{"compound": "Ru(0001), with a full layer of H in fcc hollows", "system": "Cl atom (bonded to 3 Ru of the surface) of adsorbed atomic Cl, coverage 0.99 per nm²", "method": "r2SCAN on r2SCAN+rVV10 geometries", "atoms-in-molecules (AIM) charge on Cl in the ground state [e]": -0.44, "Bader charge on core-ionised Cl, counting the hole's positive charge [e]": -0.01, "core-hole-induced increase in the adsorbate's Bader electron count (overestimates CT)": 0.58}
{"compound": "hydroxylated (101) face of α-cristobalite SiO2 with 4.9 OH nm⁻² present as single silanols", "system": "band of the bend of OH bonded to Si (the 3rd highest in wavenumber of 3 such; 3 modes per cell) at the reacting site before the step Hf-O-H* + ZrCl4 → Hf-O-ZrCl3* + HCl (earlier: HfCl4 binds at O-H and loses Cl as HCl, then H2O replaces the grafted group's Cl with OH, releasing HCl (three times)), 1.6 nm² supercell", "method": "PBEsol", "remark": "such values missed their lab check in r2SCAN+rVV10; less sure, as it couples to atoms that were held", "intensity-weighted ⟨ν̃_harm⟩ [1/cm]": 892}
{"compound": "reaction Rh(CH2CHCHCH2)(Cp)* → Rh(Cp)* + CH2CHCHCH2* on Rh(111)", "method": "r2SCAN+rVV10//rev-vdW-DF2", "remark": "this method puts whole depositions too far uphill; the slab's lower magnetic state isn't used", "ΔE_r (each adsorbed species calculated separately) [eV]": -0.59}
{"compound": "3C-silicon carbide", "system": "Au at an interstitial site, charge +1, defect conc. 1E20 cm-3, w/o free-carrier scattering", "method": "PBEsol (partly with r2SCAN force constants) + T-matrix and Boltzmann transport", "remark": "the same calculation in r2SCAN missed its lab check on dopants that give free carriers; the defect's scattering is probably a little low; from a small supercell, whose images affect the defect strongly", "average inverse relaxation time for phonon-defect scattering at 2 THz (force-constant change ΔK only) [ns⁻¹]": 0.15, "average inverse relaxation time for phonon-defect scattering at 3 THz (force-constant change ΔK only) [ns⁻¹]": 0.98, "average inverse relaxation time for phonon-defect scattering at 4 THz (force-constant change ΔK only) [ns⁻¹]": 4.4, "average inverse relaxation time for phonon-defect scattering at 6 THz (force-constant change ΔK only) [ns⁻¹]": 73, "average inverse relaxation time for phonon-defect scattering at 8 THz (force-constant change ΔK only) [ns⁻¹]": 170, "average inverse relaxation time for phonon-defect scattering at 12 THz (force-constant change ΔK only) [ns⁻¹]": 210}
{"compound": "SiCl(CH3)2* → Si(CH3)2* + Cl* on Cu(111)", "method": "RPBE//rev-vdW-DF2", "remark": "not checked against measurements", "ΔE_r (each adsorbed species calculated separately) [eV]": 0.23}
{"compound": "OSiO(ads) → SiO(ads) + O(ads) on Si-terminated PtSi(011) (axes b < a < c)", "method": "RPBE//rev-vdW-DF2", "E_a from the adsorbed reactant [eV]": 1.70}
{"compound": "sinoite (disilicon dinitride oxide)", "system": "H atom occupying a N lattice site", "method": "DD-RSH-CAM", "maximum stable charge state [e]": 2, "lowest stable charge state [e]": -2}
{"compound": "OsO4 + H2 → OsH(O)3(OH) (addition, gas phase)", "method": "transition-state theory with Eckart tunneling on r2SCAN-D4//ωB97X-D3(BJ)", "remark": "not checked against measurements; may be far slower at low pressure", "log10 of the high-pressure-limit rate constant (cm³ molecule⁻¹ s⁻¹) at 100 °C": -39.4, "log10 of the high-pressure-limit rate constant (cm³ molecule⁻¹ s⁻¹) at 200 °C": -34.2, "log10 of the high-pressure-limit rate constant (cm³ molecule⁻¹ s⁻¹) at 300 °C": -30.4, "log10 of the high-pressure-limit rate constant (cm³ molecule⁻¹ s⁻¹) at 400 °C": -27.7}
{"compound": "CBrI + F⁻ channel of DEA to gaseous CFBrI", "method": "B2GP-PLYP-D3(BJ)//ωB97X-D3(BJ)", "remark": "not checked against measurements", "thermochemical reaction threshold ΔE(0 K) [eV]": 0.92}
{"compound": "Ni migration along the Σ9 (221)[1-10] symmetrical tilt grain boundary in fcc Ag", "method": "PBEsol", "remark": "the same calculation in r2SCAN missed its lab check; may depend on the cell's width", "energy of the segregated solute minus that at its most stable site in bulk Ag [eV]": -0.05}
{"compound": "an O vacancy in amorphous In-Ga oxide (In:Ga = 1:1)", "system": "Fermi level at the conduction band minimum, against ½O2", "method": "r2SCAN", "remark": "a learned potential made the glass; not checked against measurements; some of its traps are shallow in r2SCAN, and may ionise in a larger cell", "site-to-site standard deviation of the formation energy in charge state 0 [eV]": 0.45}
{"compound": "single F-for-O substitution in an amorphous oxide with cation composition In:Ga:Zn = 1:4:1", "method": "HSE06 (relaxed in HSE06)", "remark": "a learned potential made the glass; not checked against measurements; some of its traps are shallow in r2SCAN, and may ionise in a larger cell", "transition energy E(+1/-1), standard deviation over sites [eV]": 0.22}